Calculated properties

Nb14PtSn (Cmmm), neutral V_{Nb} (site 3 of 6), relative to the pure elements, supercell of 32 atoms by r²SCAN → E_f 3.8 eV
CaGa3Al (I4mm), (100)-oriented surface, d_slab = 8.6 Å by HSE (remark: doubtful: it includes the strain energy of another functional's geometry) → surface formation energy 0.7 J/m^2
Al5N2PSbAs (Cm) by SevenNet-l3i5 (machine-learned potential) → mean atomic volume 17 Å³ per atom
Hf4NbC2N3 (I4mm), (110)-oriented surface, d_slab = 9.0 Å by PET-OMAD-S (machine-learned potential) → surface formation energy 1.5 J/m^2
orthorhombic magnesium germanium nitride, Co_{Ge}, 1 of 8 replaced by GGA-PBEsol (remark: doubtful) → substitutional energy 3.5 eV
CaNi2O5 (Cmcm), Cu_{Ni}, 25% Cu doping by DFT-LDA (remark: not the ground state; doubtful) → M_tot per cell 3.986 μ_B
Ba2Y2O5 (C2/m), (010)-oriented surface, d_slab = 4.3 Å by r²SCAN → calculated bandgap energy 3.0 eV
Mo2Mn2VCo (C2/m) by SG4 → average DOS within approximately ±0.4 eV of the Fermi level 1.238 states/eV per atom, E_mix (ref. Mo2Mn3Co and Mo2V3Co, both R-3m) -35.98 meV per atom
HfZr2TiS8 (P1), Se_{S} (site 8 of 8), 1 of 16 replaced by SevenNet-l3i5+D3(BJ) (machine-learned potential) → substitutional energy 0.5 eV
Ti2ZnGe3, (110) slab, film thickness ~8 Å, plane indexed on the ordered lattice, Mn replacing the outermost Ti atoms by r²SCAN → net magnetic moment μ 0.4 μ_B/atom
Nb2Rh (I4/mcm), (101) surface, 4.0 Å film by r²SCAN → nearest-neighbor distance averaged over all atoms 2.502 Å, separation of the film's two opposite outermost atomic planes 2.028 Å, smallest interatomic separation 2.458 Å
LaTaN2O (Pbcm), (010)-oriented surface, d_slab = 11.2 Å by HISS → electron affinity 3.1 eV
MnCo5Ga2 (I4/mmm) by GGA-PBEsol → enthalpy of formation -0.1 eV per atom
TaPd (P4/nmm), (100)-oriented surface, d_slab = 9.8 Å by r2SCAN+SOC → E_vac − E_F 4.0 eV
TiWB2 (Pmc21), (010)-oriented surface, d_slab = 9.0 Å by MS-PBEl (remark: doubtful: it includes the strain energy of another functional's geometry) → surface formation energy 4.1 J/m^2
LaZnPO (P4/nmm), (101)-oriented surface, d_slab = 7.3 Å by AM05 (remark: doubtful: it includes the strain energy of another functional's geometry) → surface formation energy 1.0 J/m^2
Sc2N (R-3m), neutral V_{N} (site 2 of 2), 24 atoms/cell by WC → average DOS within approximately ±0.4 eV of the Fermi level 0.950 states/eV per atom
CrRh3 (P63/mmc) by PBEsol+SOC → average DOS within approximately ±0.2 eV of the Fermi level 1.078 states/eV per atom, maximum site-projected spin moment 1.209 μ_B, max. abs. orbital moment on a single atom 0.014 μ_B
Ti2RuPtBi2 (I-42d) by DFT-LDA → calculated bandgap energy 0.7 eV
In2BiSbTe4 (P2/m), P_{Te} (next to 2 Bi, 3 In and 1 Sb), 1 of 16 replaced by SevenNet-l3i5+D3(BJ) (machine-learned potential) → substitutional energy 0.3 eV
LaNiGe (P4/nmm), neutral V_{Ge}, relative to the pure elements, supercell of 24 atoms by GGA-PBEsol → E_f 2.9 eV
Na3Li3ZnNi2O6 (P31m) by PBEsol+DMFT → maximum long-time d-shell magnetic moment in the paramagnetic phase 1.891 μ_B, largest instantaneous d-shell magnetic moment 1.922 μ_B
SnGe4Si (I-4m2) by PET-OMat-S (machine-learned potential) → stiffness matrix element C44 45.18 GPa, Poisson's ratio (Hill) 0.230, Vickers hardness H_V from an empirical formula 5.402 GPa, polycrystalline longitudinal sound velocity 4.606 km/s, aggregate shear-wave velocity V_S 2.727 km/s, θ_D from elastic constants 306.9 K
Na2TiTeO6 (R-3), (11-20)-oriented surface, d_slab = 10.8 Å by r2SCAN+D3(BJ)-ATM → electron affinity 4.6 eV
Y3CoTe (P21/m) by MACE-MPA-0 (machine-learned potential) → enthalpy of formation -0.7 eV per atom
Pd2TeSe6 (P-31m), (11-20) surface, 13.4 Å film by HSE → calculated smallest direct gap 0.936 eV
CsRb4I5 (R-3m) by DFT-LDA → electron effective mass m* 0.32 m0
InGa2As2Sb (Imm2), (100) surface, 8.4 Å film by HSE03 → ionisation energy 5.0 eV
HfTiCu (I4mm), (110) surface, 10.7 Å film by HSE → average DOS within approximately ±0.2 eV of the Fermi level 0.753 states/eV per atom
AlB2AsPSb (Cm) by PET-OMAD-S (machine-learned potential) → polycrystalline longitudinal sound velocity 6.278 km/s, aggregate shear-wave velocity V_S 3.593 km/s, θ_D from elastic constants 459.8 K
LuCuAl (P-62m), (10-10)-oriented surface, d_slab = 6.0 Å by HSE (remark: doubtful: it includes the strain energy of another functional's geometry) → surface formation energy 1.7 J/m^2
PdAuBi4 (P21/c), (001)-oriented surface, d_slab = 10.2 Å by r2SCAN+SOC → E_vac − E_F 4.0 eV